With r²SCAN+rVV10, we obtain for the reaction Ga-O + NH3 → Ga-NH2 + H-O of one molecule with one Ga-O bond in amorphous phase of InGaZnO$_4$ (at one 2 Å bond picked for a low transition state, with the attacked Ga bonded to 5 O, and the leaving O to 2 Ga and 2 In at angles of 93°, 100° and 121° to the bond, at the transition state) (remark: a learned potential made the glass; other bonds change too; the attacked bond doesn't fully break) a Bader effective charge of the Ga being attacked of 1.96 e, a Bader charge q(O) of the leaving atom of -1.34 e, an AIM charge on the nitrogen atom from the reactant molecule of -1.36 e and a QTAIM charge of the transferred H atom of 0.64 e.